Calculated properties

At the GLLB-SC level, IrVO₄ in P2₁, #4 shows a band gap calculated with the GLLB-SC functional of 0.78 eV.